With hybrid DFT (HSE06), we obtain for the (110) surface of CdSnO2 (P21/m) (8.3 Å film) a calculated electronic band gap of 1.97 eV.
Calculations on HfVS2Se2 (C2/m) with HSE06+D3(BJ) yield a calculated electronic band gap of 0.00 eV.
With DFT-PBEsol, we obtain for BaPdAg2 intermetallic (R-3m, #166) a calculated electronic band gap of 0.00 eV.
Calculations on the (1 0 0) surface plane of BaZnAlSi2 (barium zinc aluminum silicide) (I-4m2, #119) (4.4 Å film) with HSEsol yield a calculated electronic band gap of 0.00 eV.
With hybrid DFT (HSE06), we obtain for the (0 1 0) surface plane of NbW3Mo8 intermetallic (Cmmm, #65) (14.1 Å film) a calculated electronic band gap of 0.00 eV.
Calculations on a slab cut parallel to the (100) plane of PtZn3 intermetallic (about 8 Å thick) with hybrid DFT (HSE06) yield a calculated electronic band gap of 0.00 eV.
With r2SCAN+rVV10, we obtain for a (010) film of TiSi (about 8 Å thick, with Nb for the outermost Ti) a calculated electronic band gap of 0.00 eV.
With hybrid DFT (HSE06), we obtain for the (1 1 0) surface plane of CsBr2 (cesium bromide) (I4/mmm, #139) (13.8 Å film) a calculated electronic band gap of 3.21 eV.
Calculations on the (0 0 1) surface plane of TiV5W6 intermetallic (Immm, #71) (6.5 Å film) with hybrid DFT (HSE06) yield a calculated electronic band gap of 0.00 eV.
Calculations on the (1 0 0) surface plane of TiVO4 (titanium vanadium oxide) (Pmma, #51) (7.6 Å film) with HISS (remark: doubtful) yield a calculated electronic band gap of 0.89 eV.
Calculations on WMo2Se6 (tungsten molybdenum selenide) (Cm, #8) with HSE06@PBE yield a calculated electronic band gap of 1.34 eV.
Calculations on Pt2Ni5Ga2 intermetallic (C2/m, #12) with DFT (r2SCAN) yield a calculated electronic band gap of 0.00 eV.
Calculations on a (11-20)-oriented Ga4BAs3Sb2 surface (R3m, #160) (6.0 Å film) with DFT (r2SCAN) yield a calculated electronic band gap of 0.24 eV.
Calculations on the (001) surface of Nb4GeSe8 (F-43m) (15.6 Å film) with DFT (r2SCAN) yield a calculated electronic band gap of 0.00 eV.
Calculations on Sc5SiSe4 (I4/m, #87) with HSE12s yield a calculated electronic band gap of 0.00 eV.
Calculations on the (11-20) surface plane of SrCuP (strontium copper phosphide) (P-6m2, #187) (14.1 Å film) with hybrid DFT (HSE06) (remark: doubtful) yield a calculated electronic band gap of 0.44 eV.
With DFT (LDA), we obtain for a slab cut parallel to the (100) plane of ZrAgAl intermetallic (about 11 Å thick) a calculated electronic band gap of 0.00 eV.
With vdW-DF-C09, we obtain for the (10-10) surface plane of Pd2AgZn6 intermetallic (P-62m, #189) (6.4 Å film) a calculated electronic band gap of 0.00 eV.
Calculations on NbMoCo5Al intermetallic (Amm2, #38) with HISS (remark: doubtful: the cell isn't fully relaxed) yield a calculated electronic band gap of 0.00 eV.
With hybrid DFT (HSE06), we obtain for the (11-20) surface plane of Nb3VN4 (niobium vanadium nitride) (P3m1, #156) (4.7 Å film) a calculated electronic band gap of 0.45 eV.
With vdW-DF-C09, we obtain for the (0 0 1) surface plane of Y2HfO5 (yttrium hafnium oxide) (Cmcm, #63) (5.4 Å film) a calculated electronic band gap of 2.79 eV.
Calculations on a 2D slab of GeBiTe3 (P-31m, #162) (1 layer) with evGW0@r2SCAN yield a calculated electronic band gap of 2.30 eV.
Calculations on the (100) surface of CuZn2Al (Pmmn) (8.6 Å film) with vdW-DF3-opt1 yield a calculated electronic band gap of 0.00 eV.
Calculations on ScCuSnS3 (Cmc21) with TM yield a calculated electronic band gap of 1.18 eV.
With HISS, we obtain for Fe4Rh5Cu intermetallic (P4/mmm, #123) a calculated electronic band gap of 0.00 eV.
With hybrid DFT (HSE06), we obtain for the (11-20) surface plane of NiAg2Cu4 intermetallic (R3m, #160) (4.0 Å film) a calculated electronic band gap of 0.00 eV.
With hybrid DFT (HSE06), we obtain for the (1 1 0) surface plane of Y3Ru2Au intermetallic (P4/mmm, #123) (12.0 Å film) a calculated electronic band gap of 0.00 eV.
Calculations on the (0 1 0) surface plane of W2Mo13 intermetallic (P-1, #2) (12.8 Å film) with hybrid DFT (HSE06) yield a calculated electronic band gap of 0.00 eV.
With hybrid DFT (HSE06), we obtain for the (101) surface of BaMg2Bi2 (I4/mmm) (4.4 Å film) a calculated electronic band gap of 1.13 eV.
Calculations on Na (Im-3m) with AM05 yield a calculated electronic band gap of 0.00 eV. Experiment gives it a band gap of 0 eV (bcc, a metal, no gap).
With HSEsol, we obtain for Ti2Co2Cu (P4/mbm) a calculated electronic band gap of 0.00 eV.
With hybrid DFT (HSE06), we obtain for Pt2AuSn4 (R-3m) a calculated electronic band gap of 0.00 eV.